DFT results

DFT-LDA gives orthorhombic Li2CdSnTe2Se2 [#42] a hole mass (harmonic mean over directions) of 0.262 m_e, a highest zone-centre vibration of the computed cell of 415.0 cm⁻¹ and an energy of mixing from Li2CdSnTe4 and Li2CdSnSe4 in the I-42m structure of 9.041 meV/atom.
MVS gives rhombohedral CsScSeTe [#160] (remark: doubtful) a hole mass (harmonic mean over directions) of 0.448 m_e.
vdW-DF-cx predicts that monoclinic ZnCd2C3N6 [#12] (remark: doubtful) has a hole mass (harmonic mean over directions) of 0.862 m_e.
rVV10 gives Br2ICl [C2/m] a hole mass (harmonic mean over directions) of 1.388 m_e, a shear modulus (Hill average) of 6.17 GPa, a Young's modulus (Hill average) of 16.27 GPa, a highest zone-centre vibration of the computed cell of 238.5 cm⁻¹, an energy of mixing from BrCl and BrI in the Cmcm structure of -18.80 meV/atom and a Poisson's ratio (Hill average) of 0.318.
r²SCAN+rVV10 gives SiCO2Cl [C2/m] (remark: doubtful) a hole mass (harmonic mean over directions) of 1.919 m_e.
DFT-LDA gives rhombohedral K2PbSeSO8 [#160] a hole mass (harmonic mean over directions) of 2.614 m_e and a highest zone-centre vibration of the computed cell of 1113 cm⁻¹.
optPBE-vdW predicts that cubic Ag3SO4F [#215] has a hole mass (harmonic mean over directions) of 1.406 m_e.
DFT (r2SCAN) gives ZrSn3S6Se2 [R-3m] (remark: doubtful) a hole mass (harmonic mean over directions) of 1.247 m_e.
DFT-LDA predicts that monoclinic InGaS2 [#11] has a hole mass (harmonic mean over directions) of 0.482 m_e.
r²SCAN+rVV10 gives orthorhombic iron(III) tantalate [#22] a hole mass (harmonic mean over directions) of 2.097 m_e and a largest spin moment on one atom of 3.946 μB. Measurements on FeTaO4 (P42/mnm) find an ordered moment of 2.96 μB (for Fe, 77 K).
DFT-LDA gives tetragonal K2NaLiS2 [#115] (remark: doubtful) a hole mass (harmonic mean over directions) of 1.201 m_e.
DFT-LDA gives K3NaC4N4 [Fmm2] (remark: doubtful) a hole mass (harmonic mean over directions) of 3.572 m_e.
DFT (PBEsol) predicts that triclinic Sr2WCO6 [#2] (remark: doubtful) has a hole mass (harmonic mean over directions) of 0.314 m_e, a shear modulus (Hill average) of 45.55 GPa, a Young's modulus (Hill average) of 122.9 GPa, a Poisson's ratio (Hill average) of 0.349, a longitudinal speed of sound in a polycrystal of 5.489 km/s and a transverse speed of sound in a polycrystal of 2.643 km/s.
WC gives Ag2PbCl4 [C2/m] (remark: doubtful) a hole mass (harmonic mean over directions) of 1.349 m_e.
SCAN+rVV10 predicts that In2ZnZrN4 [Pm] has a hole mass (harmonic mean over directions) of 0.428 m_e.
DFT (r2SCAN) gives trigonal MgZn2S2Te [#156] a hole mass (harmonic mean over directions) of 0.317 m_e.